Calculated properties

With PET-MAD-S 1.6 (machine-learned potential), we obtain for ZrAuGe2 (space group P4/mmm) a G$_{H}$ of 34.16 GPa, an E$_{VRH}$ of 93.68 GPa, a stiffness matrix element C11 of 156.3 GPa, a stiffness matrix element C12 of 136.4 GPa, a stiffness matrix element C13 of 82.77 GPa and a stiffness matrix element C33 of 178.7 GPa. With PBEsol, we obtain for tetragonal KNaHgTe$_{2}$ (space group I$\bar{4}$m2, no. 119) a G$_{H}$ of 5.83 GPa, an E$_{VRH}$ of 15.94 GPa, a stiffness matrix element C11 of 39.59 GPa, a stiffness matrix element C12 of 9.77 GPa, a stiffness matrix element C13 of 11.89 GPa and a stiffness matrix element C33 of 33.46 GPa. With SevenNet-0 (machine-learned potential), we obtain for Hg2SnPbAs4 (space group I-42m) a G$_{H}$ of 9.10 GPa, an E$_{VRH}$ of 25.45 GPa, a stiffness matrix element C11 of 50.51 GPa, a stiffness matrix element C12 of 37.18 GPa, a stiffness matrix element C13 of 37.20 GPa and a stiffness matrix element C33 of 49.08 GPa. With PBEsol, we obtain for orthorhombic Cd$_{3}$ZnSTe$_{3}$ (space group Amm2, no. 38) a G$_{H}$ of 15.45 GPa, an E$_{VRH}$ of 41.59 GPa, a ν$_{VRH}$ of 0.346, a longitudinal wave velocity of the polycrystalline aggregate of 3.406 km/s, a transverse wave speed c$_{T}$ in a polycrystalline solid of 1.654 km/s and an elastic Debye temperature θ$_{D}$ of 178.0 K. Calculations on monoclinic ordered Al$_{0.75}$In$_{0.25}$P (space group Cm, no. 8) with PET-OMAD-S (machine-learned potential) yield a G$_{H}$ of 37.15 GPa, an E$_{VRH}$ of 96.13 GPa, a highest phonon frequency at q = 0 for the cell used in the calculation of 427.5 cm^-1, an excess enthalpy over a mechanical mixture of P63mc InP and P63mc AlP of 13.35 meV per atom, a ν$_{VRH}$ of 0.294 and a Vickers hardness (empirical model) of 5.609 GPa. With PET-OMAD-S (machine-learned potential), we obtain for tetragonal SrCa$_{3}$Au$_{2}$Sb$_{2}$ (space group P$\bar{4}$m2, no. 115) a G$_{H}$ of 25.13 GPa, an E$_{VRH}$ of 63.89 GPa, a highest phonon frequency at q = 0 for the cell used in the calculation of 205.5 cm^-1, an excess enthalpy over a mechanical mixture of Fm$\bar{3}$m Sr$_{2}$AuSb and Fm$\bar{3}$m Ca$_{2}$AuSb of 7.626 meV per atom, a ν$_{VRH}$ of 0.271 and a longitudinal wave velocity of the polycrystalline aggregate of 3.455 km/s. Calculations on rhombohedral BaIr$_{2}$Cu (space group R3m, no. 160) with MACE-MPA-0 (machine-learned potential) yield a G$_{H}$ of 30.58 GPa, an E$_{VRH}$ of 81.87 GPa, a stiffness matrix element C11 of 220.8 GPa, a stiffness matrix element C12 of 93.30 GPa, a stiffness matrix element C13 of 23.21 GPa and a stiffness matrix element C33 of 111.9 GPa. Calculations on orthorhombic Cu$_{5}$Ge (space group Cmmm, no. 65) with SevenNet-0 (machine-learned potential) yield a G$_{H}$ of 21.78 GPa, an E$_{VRH}$ of 61.77 GPa, a ν$_{VRH}$ of 0.418, a longitudinal wave velocity of the polycrystalline aggregate of 4.238 km/s, a transverse wave speed c$_{T}$ in a polycrystalline solid of 1.589 km/s and an elastic Debye temperature θ$_{D}$ of 231.2 K. With PET-OMAD-S (machine-learned potential), we obtain for cubic Sc$_{2}$PdAg (space group Fm$\bar{3}$m, no. 225) a G$_{H}$ of 34.79 GPa, an E$_{VRH}$ of 93.62 GPa, a stiffness matrix element C11 of 130.3 GPa, a stiffness matrix element C12 of 86.44 GPa, a stiffness matrix element C44 of 47.42 GPa and a ν$_{VRH}$ of 0.346. Calculations on monoclinic TiSiN$_{2}$O (space group Cc, no. 9) with PET-OMAD-S (machine-learned potential) yield a G$_{H}$ of 44.79 GPa, an E$_{VRH}$ of 116.7 GPa, a ν$_{VRH}$ of 0.302, a longitudinal wave velocity of the polycrystalline aggregate of 7.475 km/s, a transverse wave speed c$_{T}$ in a polycrystalline solid of 3.979 km/s and an elastic Debye temperature θ$_{D}$ of 548.1 K. Calculations on Nb2Ni (space group I4/mcm) with MACE-MPA-0 (machine-learned potential) yield a G$_{H}$ of 48.05 GPa, an E$_{VRH}$ of 133.2 GPa, a stiffness matrix element C11 of 264.5 GPa, a stiffness matrix element C12 of 193.2 GPa, a stiffness matrix element C13 of 144.7 GPa and a stiffness matrix element C33 of 265.9 GPa. With GFN1-xTB (tight binding), we obtain for tetragonal Ga$_{5}$NAs$_{4}$ (space group I$\bar{4}$, no. 82) a G$_{H}$ of 32.81 GPa, an E$_{VRH}$ of 83.67 GPa, a stiffness matrix element C11 of 100.4 GPa, a stiffness matrix element C12 of 39.39 GPa, a stiffness matrix element C13 of 46.61 GPa and a stiffness matrix element C33 of 92.39 GPa. Calculations on MoIrPt (space group I4mm) with PET-OMAD-S (machine-learned potential) yield a G$_{H}$ of 134.8 GPa, an E$_{VRH}$ of 349.9 GPa, a stiffness matrix element C11 of 509.5 GPa, a stiffness matrix element C12 of 119.1 GPa, a stiffness matrix element C13 of 222.7 GPa and a stiffness matrix element C33 of 447.4 GPa. Calculations on trigonal Pb$_{4}$Si$_{3}$C (space group P3m1, no. 156) with PET-OMAD-S (machine-learned potential) yield a G$_{H}$ of 17.59 GPa, an E$_{VRH}$ of 47.17 GPa, a stiffness matrix element C11 of 80.43 GPa, a stiffness matrix element C12 of 33.79 GPa, a stiffness matrix element C13 of 29.01 GPa and a stiffness matrix element C33 of 102.6 GPa. Calculations on In2GaN3 (space group P-3m1) with PET-OMAD-S (machine-learned potential) yield a G$_{H}$ of 90.60 GPa, an E$_{VRH}$ of 233.0 GPa, a stiffness matrix element C11 of 307.6 GPa, a stiffness matrix element C12 of 145.5 GPa, a stiffness matrix element C13 of 89.05 GPa and a stiffness matrix element C33 of 369.2 GPa. Calculations on tetragonal BaFeRhP$_{2}$ (space group I$\bar{4}$m2, no. 119) with MACE-MPA-0 (machine-learned potential) yield a G$_{H}$ of 40.11 GPa, an E$_{VRH}$ of 102.5 GPa, a stiffness matrix element C11 of 163.8 GPa, a stiffness matrix element C12 of 56.16 GPa, a stiffness matrix element C13 of 52.46 GPa and a stiffness matrix element C33 of 82.42 GPa. Calculations on rhombohedral KBrCl$_{2}$ (space group R$\bar{3}$m, no. 166) with PET-MAD-S 1.6 (machine-learned potential) yield a G$_{H}$ of 3.59 GPa, an E$_{VRH}$ of 9.97 GPa, a stiffness matrix element C11 of 19.43 GPa, a stiffness matrix element C12 of 14.75 GPa, a stiffness matrix element C13 of 7.73 GPa and a stiffness matrix element C33 of 32.86 GPa. With PET-OMAD-S (machine-learned potential), we obtain for orthorhombic Sc$_{2}$TiNb$_{3}$Mo$_{3}$Ga$_{3}$ (space group Cmm2, no. 35) a G$_{H}$ of 58.55 GPa, an E$_{VRH}$ of 153.5 GPa, a highest phonon frequency at q = 0 for the cell used in the calculation of 271.7 cm^-1, an excess enthalpy over a mechanical mixture of P4mm TiNbMoGa and P4mm ScNbMoGa of 8.202 meV per atom, a ν$_{VRH}$ of 0.310 and a longitudinal wave velocity of the polycrystalline aggregate of 5.287 km/s. With PBEsol, we obtain for cubic Sr$_{2}$Si (space group Fm$\bar{3}$m, no. 225) a G$_{H}$ of 18.22 GPa, an E$_{VRH}$ of 45.72 GPa, a stiffness matrix element C11 of 67.26 GPa, a stiffness matrix element C12 of 12.95 GPa and a stiffness matrix element C44 of 13.88 GPa. Calculations on orthorhombic Ba$_{2}$CaAu (space group Amm2, no. 38) with MACE-MPA-0 (machine-learned potential) (remark: doubtful: it relaxed to a cell whose proportions differ from the given one's by over 8%) yield a G$_{H}$ of 6.94 GPa, an E$_{VRH}$ of 18.21 GPa, a ν$_{VRH}$ of 0.312, a longitudinal wave velocity of the polycrystalline aggregate of 2.294 km/s, a transverse wave speed c$_{T}$ in a polycrystalline solid of 1.199 km/s and an elastic Debye temperature θ$_{D}$ of 113.1 K. With PET-OMat-S (machine-learned potential), we obtain for tetragonal YTaGe (space group P4/nmm, no. 129) a G$_{H}$ of 31.25 GPa, an E$_{VRH}$ of 84.71 GPa, a stiffness matrix element C11 of 121.9 GPa, a stiffness matrix element C12 of 117.6 GPa, a stiffness matrix element C13 of 58.10 GPa and a stiffness matrix element C33 of 168.7 GPa. With PET-OMat-S (machine-learned potential), we obtain for hexagonal Ti$_{2}$NP (space group P6$_{3}$/mmc, no. 194) a G$_{H}$ of 123.5 GPa, an E$_{VRH}$ of 304.4 GPa, a stiffness matrix element C11 of 304.7 GPa, a stiffness matrix element C12 of 95.22 GPa, a stiffness matrix element C13 of 141.9 GPa and a stiffness matrix element C33 of 352.6 GPa. With PET-OMat-S (machine-learned potential), we obtain for rhombohedral ZnAlPS (space group R3m, no. 160) a G$_{H}$ of 41.21 GPa, an E$_{VRH}$ of 104.3 GPa, a stiffness matrix element C11 of 135.2 GPa, a stiffness matrix element C12 of 45.91 GPa, a stiffness matrix element C13 of 38.43 GPa and a stiffness matrix element C33 of 149.6 GPa. Calculations on trigonal ZrTiGeS$_{6}$ (space group P3m1, no. 156) with rVV10 yield a G$_{H}$ of 24.15 GPa, an E$_{VRH}$ of 60.45 GPa, a stiffness matrix element C11 of 131.6 GPa, a stiffness matrix element C12 of 35.18 GPa, a stiffness matrix element C13 of 13.28 GPa and a stiffness matrix element C33 of 41.67 GPa.